Within r2SCAN+rVV10 shifted to the HSE06 gap, C24H12Br2O6 in P-1, no. 2 is found to have a refractive index at long wavelengths of 1.81, an electronic permittivity of 3.26, a refractive index at 589 nm of 1.85, a birefringence at long wavelengths of 0.347, a birefringence at 589 nm of 0.389 and a Abbe number of 23.
NaHoCdCl6 (sodium holmium cadmium chloride) in P-31c, no. 163 was studied in r2SCAN+rVV10 shifted to the HSE06 gap (remark: 4f levels left out), where its onset of direct absorption at 1 per μm equals 5.85 eV, its theoretical onset above band gap equals 0.08 eV, its onset of direct absorption at 10 per μm equals 6.17 eV, its direct absorption at 589 nm equals 0.00 per μm and its efficiency of an ideal solar cell 0.5 μm thick by direct absorption equals 0.0 %.
skutterudite Pt4NdGe12 was studied in DFT (r2SCAN), where its energy of formation equals -0.39 eV/atom.
Within DFT (r2SCAN), MgHfCu2 intermetallic in P4/mmm, no. 123 is found to have an interband ε2 (3 eV) of 8.1 and an interband ε2 (5 eV) of 8.2.
Within DFT (r2SCAN), ordered W0.2Mo0.8 in C2/m, no. 12 is found to have a colour CIELAB (L*) of 81, a colour CIELAB (a*) of 1, a colour CIELAB (b*) of -1 and a colour CIELAB (C*) of 1.
PuBa2PoO6 in C2/m, no. 12 was studied in DFT (r2SCAN), where its electron density of states mass equals 2.3 m_e, its effective density of conduction states at 300 K equals 8.5e+19 per cm³, its distance to the next conduction band of its spin equals 0.25 eV, its distance to the conduction bottom of the other spin equals 1.10 eV, its hole mass equals 2.2 m_e and its hole density of states mass equals 1.4 m_e.
Within DFT (r2SCAN), Eu3CrO6 in Cmc21 is found to have a site moments (Cr) of 1.50 μB.
Within r2SCAN+rVV10, C3H2AgN3O2 in P2_1/c, no. 14 is found to have an electrons per atom (filled shells, Ag 4d) of 9.9, a band centre from the valence band top (filled shells, Ag 4d) of -2.09 eV, an electrons per atom (filled shells, C 2p) of 2.1, a band centre from the valence band top (filled shells, C 2p) of -6.27 eV, an electrons per atom (filled shells, O 2p) of 4.6 and a band centre from the valence band top (filled shells, O 2p) of -4.49 eV.